Computed values

When Al5Co in P4/mmm, tetragonal is calculated with PBEsol, the resistivity ρ at 300 K is 8.0 μΩ·cm.
When Ir2TaScCa in I-4m2, tetragonal is calculated with r2SCAN, the resistivity ρ at 300 K is 56.5 μΩ·cm.
We ran r2SCAN on CaCoRuGe2 in I-4m2 and found that its resistivity ρ at 300 K is 28.2 μΩ·cm.
When SnNi2Sb in P-6m2, hexagonal (+2.4% (0001) biaxial strain, out-of-plane dimension fixed) is calculated with r2SCAN, the resistivity ρ at 300 K is 8.6 μΩ·cm.
When NbW4 in I4/mmm is calculated with r2SCAN, the resistivity ρ at 300 K is 4.6 μΩ·cm.
We ran PBEsol on CdRuMg2 in Imm2, orthorhombic (lattice parameters set to Mg2RuIn values) and found that its resistivity ρ at 300 K is 21.7 μΩ·cm.
When TiNb2WN4 in P3m1 is calculated with r2SCAN (remark: doubtful), the resistivity ρ at 300 K is 76.9 μΩ·cm.
When NbAsP in P4/nmm (on the lattice of HfAsP) is calculated with PBEsol, the resistivity ρ at 300 K is 44.9 μΩ·cm.
We ran PBEsol on Al4Ag in R-3m, rhombohedral and found that its resistivity ρ at 300 K is 5.0 μΩ·cm.
We ran PBEsol on Al2CuAg3 in P3m1, trigonal and found that its resistivity ρ at 300 K is 8.3 μΩ·cm.
We ran PBEsol on ZrTaC2 in P-3m1 and found that its resistivity ρ at 300 K is 29.8 μΩ·cm.
We ran r2SCAN on CuTi4 in I4/mmm, tetragonal (remark: doubtful) and found that its resistivity ρ at 300 K is 130.9 μΩ·cm.
We ran r2SCAN on IrGaAl2 in Cmcm and found that its resistivity ρ at 300 K is 33.3 μΩ·cm.
We ran r2SCAN on In2AuPt in P-3m1, trigonal and found that its resistivity ρ at 300 K is 7.8 μΩ·cm.
When ordered Nb2W0.5Mo0.5 in P-3m1, trigonal is calculated with r2SCAN, the resistivity ρ at 300 K is 11.2 μΩ·cm.
When AgCu5 in P-6m2, hexagonal is calculated with PBEsol, the resistivity ρ at 300 K is 2.8 μΩ·cm.
When Mo3TaW2 in P2/m, monoclinic (lattice parameters set to Ti2TaMo3 values) is calculated with r2SCAN, the resistivity ρ at 300 K is 5.5 μΩ·cm.
We ran PBEsol on TaIr in Cmcm and found that its resistivity ρ at 300 K is 26.4 μΩ·cm.
When SnCuPdPt in I-4m2, tetragonal is calculated with r2SCAN, the resistivity ρ at 300 K is 8.0 μΩ·cm.
When Ca2Pd2Si in Immm (on the lattice of La2Pd2Si) is calculated with PBEsol, the resistivity ρ at 300 K is 20.8 μΩ·cm.
When ZnMo2 in P-3m1, trigonal (lattice parameters set to Mo2Al values) is calculated with PBEsol, the resistivity ρ at 300 K is 11.7 μΩ·cm.
We ran PBEsol on AlGaYLa in F-43m, cubic and found that its resistivity ρ at 300 K is 24.9 μΩ·cm.
We ran PBEsol on NbTi3C2N2 in P4mm, tetragonal (remark: doubtful) and found that its resistivity ρ at 300 K is 22.5 μΩ·cm.
We ran r2SCAN on ScTi2B6 in P6/mmm (on the lattice of ScV2B6) and found that its resistivity ρ at 300 K is 5.0 μΩ·cm.